Calculations on KLu2Zn3Ge3 (P-6m2) with r²SCAN yield a root mean square Fermi velocity of 4.14 10⁵ m/s and a plasma frequency anisotropy ωp,mid/ωp,min of 2.6.
With r²SCAN, we obtain for Hf2 Sb1 Ti1 (Cmcm, No. 63) a root mean square Fermi velocity of 3.23 10⁵ m/s.
Calculations on B2 Fe1 Sc1 (Pnma, No. 62) with r²SCAN yield a root mean square Fermi velocity of 2.02 10⁵ m/s.
With r²SCAN, we obtain for P1 Ru1 Sc1 (Pnma, No. 62) a root mean square Fermi velocity of 3.00 10⁵ m/s.
With r²SCAN, we obtain for Cu1 Ge2 Mn1 Ni1 (Pmma, No. 51) a root mean square Fermi velocity of 5.82 10⁵ m/s.
With r²SCAN, we obtain for Ir1 Y2 (Pnma, No. 62) a root mean square Fermi velocity of 2.55 10⁵ m/s.
With r²SCAN, we obtain for Ca2 Ge3 Y3 (P63/mcm, No. 193) a root mean square Fermi velocity of 3.12 10⁵ m/s.
With r²SCAN, we obtain for Re1 Ti1 V2 (Fm-3m, No. 225) a root mean square Fermi velocity of 4.45 10⁵ m/s.
Calculations on Ga1 Mn3 N1 (Pm-3m, No. 221) with r²SCAN yield a root mean square Fermi velocity of 4.29 10⁵ m/s.
With r²SCAN, we obtain for B4 Hf1 Ta1 (P6/mmm, No. 191) a root mean square Fermi velocity of 10.00 10⁵ m/s.
Calculations on Mn1 Mo1 Rh2 (I4/mmm, No. 139) with r²SCAN yield a root mean square Fermi velocity of 3.68 10⁵ m/s.
With r²SCAN, we obtain for Ba3 H2 Ni4 P4 (I4/mmm, No. 139) a root mean square Fermi velocity of 4.39 10⁵ m/s and a plasma frequency anisotropy ωp,mid/ωp,min of 6.6.
With r²SCAN, we obtain for Al1 Nb2 (I4/mmm, No. 139) a root mean square Fermi velocity of 4.24 10⁵ m/s and an ωp,max/ωp,min of 1.23.
Calculations on As2 Na2 Ni1 Ru1 (P4/nmm, No. 129) with r²SCAN yield a root mean square Fermi velocity of 3.97 10⁵ m/s and a plasma frequency anisotropy ωp,mid/ωp,min of 12.4.
With r²SCAN, we obtain for L12 FePd3 (Pm-3m, No. 221) a root mean square Fermi velocity of 6.22 10⁵ m/s and a squared plasma energy (ħω_p)² of the majority spin channel less that of the minority channel of 20.7 eV².
Calculations on Al4 C6 Zr3 (R-3m, No. 166) with r²SCAN yield a root mean square Fermi velocity of 4.48 10⁵ m/s.
With r²SCAN, we obtain for Cu1 Fe2 Ge1 (P4/mmm, No. 123) a root mean square Fermi velocity of 3.63 10⁵ m/s and a squared plasma energy (ħω_p)² of the majority spin channel less that of the minority channel of 0.0 eV².
Calculations on H1 Mg1 Mn2 (I-4m2, No. 119) with r²SCAN yield a root mean square Fermi velocity of 5.72 10⁵ m/s and a squared plasma energy (ħω_p)² of the majority spin channel less that of the minority channel of 9.7 eV².
With r²SCAN, we obtain for B1 Ir3 Rh1 (R3m, No. 160) a root mean square Fermi velocity of 5.48 10⁵ m/s.
Calculations on B2 Ir2 Sc1 (P31, No. 144) with r²SCAN yield a root mean square Fermi velocity of 1.81 10⁵ m/s.
With r²SCAN, we obtain for Ge1 Ir1 Y1 (Pnma, No. 62) a root mean square Fermi velocity of 4.02 10⁵ m/s and an ωp,max/ωp,min of 1.38.
Calculations on Al2 Co1 Cu1 (Fm-3m, No. 225) with r²SCAN yield a root mean square Fermi velocity of 4.94 10⁵ m/s.
Calculations on Zr2Ni2Sn (P4/mbm) with r²SCAN yield a root mean square Fermi velocity of 4.39 10⁵ m/s.
With r²SCAN, we obtain for Ca3 Ge3 Sr2 (I4cm, No. 108) a root mean square Fermi velocity of 1.70 10⁵ m/s.